Simulation summary

rev-vdW-DF2 gives Al atom adsorbed on the surface of a freestanding 1T-SnS2 monolayer (remark: depends on the cell's size; the adatom has sunk in, nearly as a split interstitial; the same atoms are lower as another defect; not checked against measurements) a binding energy of the free neutral atom to the sheet (positive if bound) of 3.81 eV.
HSE predicts that In adsorbed on free-standing single-layer GaS (remark: not checked against measurements) has a binding energy of the free neutral atom to the sheet (positive if bound) of 0.52 eV.
HSE gives Al adatom, S side, on free-standing monolayer Janus 2H-WSSe (remark: depends on the cell's size; not checked against measurements) a binding energy of the free neutral atom to the sheet (positive if bound) of 1.08 eV.
HSE gives substrate-free 1L black phosphorus (phosphorene) with one adsorbed Sn atom (remark: not checked against measurements) a binding energy of the free neutral atom to the sheet (positive if bound) of 1.49 eV.
rev-vdW-DF2 predicts that In atom adsorbed on the surface of a freestanding 1T-PtS2 monolayer (remark: not checked against measurements) has a binding energy of the free neutral atom to the sheet (positive if bound) of 1.86 eV.